Computed values

ωB97M-V//r2SCAN+rVV10 predicts that the reaction Al(dmae)2* + F* + Hdmae(g) → Al(dmae)3* + HF(g) (dmae = 2-dimethylaminoethoxide) at a top Al atom (originally bonded to 5 F) on α-AlF3(01-12) at its fivefold-coordinated site (1.92 nm² surface cell) (remark: not checked against measurements; a state may be metastable; crowded by its periodic images) has a ligand uptake energy (negative = exothermic) of 0.04 eV.